crystal & symmetry & case & theory & remark & result & experiment \\
\hline
CaZrMn2Co2 & Imm2 & - & DFT (PBEsol) & - & unit cell dimension a 4.980 Å; b-axis lattice constant 5.059 Å; unit cell dimension c 6.840 Å; mass per unit volume 6.921 g/cm³; mean nearest-neighbor separation 2.578 Å; minimum distance from Zr to its nearest neighbors 2.822 Å & - \\
MoTiSi$_2$ & Pmm2 & biaxially strained by +1.5% in the (001) plane & DFT-LDA & - & volume per atom 14.2 Å³ per atom & - \\
ordered Si$_{0.5}$Ge$_{0.5}$ & P3m1 & biaxially strained by -0.75% in the (0001) plane & GFN1-xTB (tight binding) & - & strain energy 1.333 meV/atom; average in-plane stress (tensile positive) -1.235 GPa & - \\
ordered Mg$_{0.5}$Hg$_{0.5}$Te & P3m1 & - & MACE-MPA-0 (machine-learned potential) & - & volume per atom 35.8 Å³ per atom & - \\
W3Mo & R-3m & +2.4% biaxial strain in the (11-20) plane & DFT (r2SCAN) & - & unit cell dimension c 2.816 Å; mass per unit volume 16.43 g/cm³; mean nearest-neighbor separation 2.729 Å; minimum distance from Mo to its nearest neighbors 2.729 Å; d$_{max}$ from Mo to its first coordination shell 2.816 Å; (11-20) out-of-plane strain -1.954 % & - \\
Al$_2$Y$_2$ScN$_5$ & C2/m & - & DFT (PBE) & - & calculated E$_{gap}$ 0.84 eV & - \\
Mo2SeS3 & - & sheet, -0.8% uniaxial strain along a shortest lattice vector & HSE06@PBE & - & E$_{vac}$ − E$_{CBM}$ 3.55 eV & - \\
MoTi$_3$N$_2$ & Imm2 & under uniaxial strain of +1.5% in the [010] direction & DFT (PBEsol) & - & electronic DOS in a window of about ±0.2 eV centered on the Fermi energy 0.721 states/eV per atom; strain energy 2.502 meV/atom; σ (uniaxial, tension positive) 4.166 GPa & - \\
rock-salt silver(I) chloride & Fm-3m & biaxially strained by +2.4% in the (111) plane & WC+SOC & doubtful & hole conductivity effective mass (directional harmonic mean) 0.667 m_e & - \\
Sn$_4$SSe$_2$Te & Pmm2 & biaxially strained by +1% in the (001) plane & HSEsol & doubtful: the step to a band edge, which was taken from another method's bands, may not hold here & calculated E$_{gap}$ 0.00 eV & - \\
MgZnSe2 & P3m1 & -0.8% biaxial strain in the (0001) plane & DFT (PBEsol) & - & calculated lowest direct bandgap 1.594 eV & - \\
AlInN2 & P3m1 & - & hybrid DFT (HSE06) & - & calculated E$_{gap}$ 2.07 eV & Al0.5In0.5N (alloy, wurtzite, P63mc): optical gap = 2.56 eV (film, sputtered on sapphire, degenerate n-type 10^20-10^21 cm-3, Burstein-Moss shifted) \\